Calculated properties

MACE-MPA-0 (machine-learned potential) predicts that W2RhNi8 (C2/m) has a K0 of 227 GPa.
LDA gives ordered Mg0.5Hg0.5S (P3m1) a K0 of 64 GPa.
PET-OMat-S (machine-learned potential) gives Au2InSn (Cm) a K0 of 64 GPa.
HSE06 gives Ta2Al3Ti2 (R-3m) a K0 of 138 GPa.
r2SCAN gives Ta2FeIr3 (Cmmm) a K0 of 312 GPa.
PBEsol gives Ga6P4SbAs (C222) a K0 of 75 GPa.
EAM (force field) predicts that Fe7Co5PdNi (P4mm) (remark: doubtful: it relaxed to a cell whose proportions differ from the given one's by over 8%) has a K0 of 174 GPa.
PET-OMat-S (machine-learned potential) predicts that Hg4Zn3Se2Te5 (R3m) has a K0 of 39 GPa.
PBEsol predicts that MnNi5Ag6 (Immm) (on the lattice of MnNi5Zn6) has a K0 of 312 GPa.
PET-OMat-S (machine-learned potential) predicts that V2WAl (P4_2/mmc) has a K0 of 178 GPa.
r2SCAN predicts that BeZn3Te4 (I-42m) has a K0 of 52 GPa.
r2SCAN predicts that SrPdF6 (R-3) has a K0 of 23 GPa.
PET-OMAD-S+D3(BJ) (machine-learned potential) gives ordered GaSe0.5S0.5 (P2_1/m) a K0 of 40 GPa.
Stillinger-Weber (force field) predicts that Cd5ZnS3Se3 (P3m1) has a K0 of 61 GPa.
GFN1-xTB (tight binding) gives V5MoC4 (P4/m) a K0 of 168 GPa.
PET-OMat-S (machine-learned potential) predicts that Fe3Sn4 (C2/m) has a K0 of 83 GPa.
PBEsol predicts that Cu2InSn (Pmc2_1) has a K0 of 90 GPa.
PBEsol predicts that ordered Mg0.4Cd0.4Zn0.2S (Imm2) has a K0 of 63 GPa.
PET-OMat-S (machine-learned potential) gives Ag3Ga2FeSeS5 (P1) a K0 of 59 GPa.
HSE06 predicts that MgCoAl4O8 (F-43m) has a K0 of 207 GPa.
HSE06 gives Ti2Fe2Rh2GaAl (P-4m2) a K0 of 216 GPa.
PET-MAD-S 1.6 (machine-learned potential) gives La3AsS3 (P2_1/m) a K0 of 59 GPa.
MACE-MPA-0 (machine-learned potential) gives Mg5TeSe4 (Immm) a K0 of 58 GPa.
MACE-MPA-0 (machine-learned potential) gives SrCo3O4 (Cmmm) a K0 of 65 GPa.
r2SCAN predicts that RuAuNi4Si6 (Pmm2) has a K0 of 177 GPa.
PBEsol predicts that LiVPtCd (F-43m) has a K0 of 143 GPa.
PBEsol predicts that RuPd3 (Pm-3m) has a K0 of 238 GPa.
PBEsol gives NbMn2Ga (Fm-3m) a K0 of 216 GPa.
PBEsol predicts that Hf6Bi2As (P-62m) (on the lattice of Hf6Sb2As) has a K0 of 144 GPa.
rev-vdW-DF2 predicts that YPt3Ge (P4mm) has a K0 of 127 GPa.
MACE-MPA-0 (machine-learned potential) predicts that PtIr2Ge4 (R-3m) has a K0 of 152 GPa.
PET-OMat-S (machine-learned potential) predicts that LaCsSe2 (R-3m) has a K0 of 30 GPa.